{"formula": "LaAg3Al", "sg": "I4mm", "xc": "DFT-r2SCAN", "average QTAIM charge of La [e]": 1.55, "average QTAIM charge of Ag [e]": -0.84, "average QTAIM charge of Al [e]": 0.98}
{"formula": "Mn4ZnGa3", "sg": "Pmmm", "xc": "DFT-r2SCAN", "average QTAIM charge of Mn [e]": 0.34, "average QTAIM charge of Zn [e]": -0.25, "average QTAIM charge of Ga [e]": -0.37}
{"formula": "NbFe", "sg": "R-3m", "xc": "DFT-r2SCAN", "average QTAIM charge of Nb [e]": 0.52, "average QTAIM charge of Fe [e]": -0.52}
{"formula": "MgPt7Sb2P2", "sg": "I4/mmm", "xc": "DFT-r2SCAN", "average QTAIM charge of Mg [e]": 1.67, "average QTAIM charge of Pt [e]": -0.52, "average QTAIM charge of Sb [e]": 0.68, "average QTAIM charge of P [e]": 0.31}
{"formula": "Sc4Pd15In", "sg": "P4/mmm", "xc": "DFT-r2SCAN", "average QTAIM charge of Sc [e]": 1.66, "average QTAIM charge of Pd [e]": -0.50, "average QTAIM charge of In [e]": 0.83}
{"formula": "ordered ScAs0.5P0.5", "sg": "P4/mmm", "xc": "DFT-r2SCAN", "average QTAIM charge of Sc [e]": 1.69, "average QTAIM charge of As [e]": -1.65, "average QTAIM charge of P [e]": -1.74}
{"formula": "Ba6AlSb2", "sg": "P-62m", "xc": "r2SCAN+rVV10", "average QTAIM charge of Ba [e]": 1.02, "average QTAIM charge of Al [e]": -2.21, "average QTAIM charge of Sb [e]": -1.95}
{"formula": "C12H9AgN4O3", "sg": "P-1", "xc": "r2SCAN+rVV10", "average QTAIM charge of Ag [e]": 0.64, "average QTAIM charge of C [e]": 0.25, "average QTAIM charge of O [e]": -0.58, "average QTAIM charge of N [e]": -0.76, "average QTAIM charge of H [e]": 0.13}